CHOH adsorbed on Ru(0001) precovered with 3.1 Me-amd per nm², 1.59 nm² cell, Me-amd: N,N'-dimethylacetamidinate / RPBE//rev-vdW-DF2 (remark: the same calculation in rev-vdW-DF2 missed its lab check on clean surfaces; an adsorbed state may be short-lived) / formation energy taking CH4(g), H2O(g) and H2(g) as reference states 2.81 eV